{"formula": "Cd2Al3", "sg": "P-3m1, trigonal", "xc": "r2SCAN+rVV10", "density [g/cm³]": 5.53, "cohesive energy [eV/atom]": 2.69, "states at Fermi level [per eV per atom]": 0.409}
{"formula": "TiP-type ZrAs", "xc": "r2SCAN meta-GGA", "density [g/cm³]": 6.73, "energy above competing phases [meV/atom]": -221, "cohesive energy [eV/atom]": 5.61, "states at Fermi level [per eV per atom]": 0.34}
{"formula": "AcNi2", "sg": "P6/mmm", "xc": "DFT (PBE)", "density [g/cm³]": 9.12, "energy above competing phases [meV/atom]": -42, "cohesive energy [eV/atom]": 4.67, "states at Fermi level [per eV per atom]": 1.28}
{"formula": "KLi5O3", "sg": "P4/nmm, tetragonal", "xc": "r2SCAN meta-GGA", "density [g/cm³]": 2.30, "energy above competing phases [meV/atom]": 23, "cohesive energy [eV/atom]": 3.74}
{"formula": "Nb4PtSiSb2", "sg": "I4/mcm, tetragonal", "xc": "r2SCAN meta-GGA", "density [g/cm³]": 9.79, "energy above competing phases [meV/atom]": 147, "cohesive energy [eV/atom]": 5.58, "states at Fermi level [per eV per atom]": 0.54}
{"formula": "CeEuRu6B4", "sg": "Pmmm", "xc": "r2SCAN meta-GGA", "density [g/cm³]": 9.86, "energy above competing phases [meV/atom]": 11, "cohesive energy [eV/atom]": 6.17, "states at Fermi level [per eV per atom]": 0.77}
{"formula": "Rb2PbTe2", "sg": "Pnma, orthorhombic", "xc": "r2SCAN+rVV10", "density [g/cm³]": 4.83, "energy above competing phases [meV/atom]": 53, "cohesive energy [eV/atom]": 2.84}
{"formula": "KZnP", "sg": "P63/mmc", "xc": "r2SCAN meta-GGA", "density [g/cm³]": 3.10, "energy above competing phases [meV/atom]": -106, "cohesive energy [eV/atom]": 2.50}
{"formula": "PtTe", "sg": "R-3m, rhombohedral", "xc": "r2SCAN+D4", "density [g/cm³]": 11.19, "energy above competing phases [meV/atom]": 149, "states at Fermi level [per eV per atom]": 0.50}
{"formula": "LiYPtSb", "sg": "F-43m, cubic", "xc": "r2SCAN meta-GGA", "density [g/cm³]": 8.77, "cohesive energy [eV/atom]": 4.29, "states at Fermi level [per eV per atom]": 0.736}
{"formula": "Sc2Ti2O7", "sg": "C2/m", "xc": "r2SCAN meta-GGA", "density [g/cm³]": 3.43, "cohesive energy [eV/atom]": 6.95}
{"formula": "LiHCO3", "sg": "C2, monoclinic", "xc": "r2SCAN meta-GGA", "density [g/cm³]": 1.86, "energy above competing phases [meV/atom]": 29, "cohesive energy [eV/atom]": 4.94}
{"formula": "AgTi2TaS6", "sg": "R-3", "xc": "r2SCAN+rVV10", "density [g/cm³]": 4.97, "energy above competing phases [meV/atom]": 29, "cohesive energy [eV/atom]": 5.23, "states at Fermi level [per eV per atom]": 0.47}
{"formula": "Heusler MgPd2Sb", "xc": "r2SCAN meta-GGA", "density [g/cm³]": 8.72, "cohesive energy [eV/atom]": 3.71, "states at Fermi level [per eV per atom]": 0.30}
{"formula": "SmRu2Be2", "sg": "Fddd, orthorhombic", "case": "NM calculation", "xc": "r2SCAN meta-GGA", "density [g/cm³]": 7.82, "states at Fermi level [per eV per atom]": 0.533}
{"formula": "BaAcAl6", "sg": "Pmm2, orthorhombic", "xc": "r2SCAN meta-GGA", "density [g/cm³]": 4.33, "energy above competing phases [meV/atom]": 11, "cohesive energy [eV/atom]": 3.74, "states at Fermi level [per eV per atom]": 0.38}
{"formula": "KTlF2", "sg": "P2_1/c, monoclinic", "xc": "r2SCAN+rVV10", "density [g/cm³]": 5.95, "energy above competing phases [meV/atom]": 30, "cohesive energy [eV/atom]": 3.66}
{"formula": "Th3C2NF", "sg": "R-3m, rhombohedral", "xc": "r2SCAN meta-GGA", "density [g/cm³]": 9.85, "cohesive energy [eV/atom]": 7.04}
{"formula": "Rh7Si6Te8", "sg": "P21/c", "xc": "r2SCAN+rVV10", "density [g/cm³]": 7.74, "energy above competing phases [meV/atom]": 23, "cohesive energy [eV/atom]": 4.81, "states at Fermi level [per eV per atom]": 0.23}
{"formula": "beta-Cu2HgI4", "xc": "r2SCAN+rVV10", "density [g/cm³]": 6.18, "energy above competing phases [meV/atom]": 5, "cohesive energy [eV/atom]": 2.36, "expt.": "density 6.116 g/cm³ (tetragonal (red))"}
{"formula": "SiS2", "sg": "C2, monoclinic", "xc": "r2SCAN meta-GGA", "density [g/cm³]": 1.58, "energy above competing phases [meV/atom]": 42, "cohesive energy [eV/atom]": 4.24, "expt.": "SiS2 (Ibam): cohesive energy 4.21 eV per atom (heats of formation); SiS2 (orthorhombic, Ibam): density 2.04 g/cm³"}
{"formula": "BaHF", "sg": "Pnma, orthorhombic", "xc": "vdW-DF-cx", "density [g/cm³]": 4.76, "energy above competing phases [meV/atom]": 5}
{"formula": "YOs2SiC", "sg": "Cmcm, orthorhombic", "xc": "r2SCAN meta-GGA", "density [g/cm³]": 11.17, "cohesive energy [eV/atom]": 7.12, "states at Fermi level [per eV per atom]": 0.41}
{"formula": "orthorhombic BiF3", "xc": "r2SCAN meta-GGA", "density [g/cm³]": 7.94, "energy above competing phases [meV/atom]": -314, "cohesive energy [eV/atom]": 3.84, "expt.": "BiF3 (phase not stated): density 7.9 g/cm³, cohesive energy 3.47 eV per atom (heats of formation)"}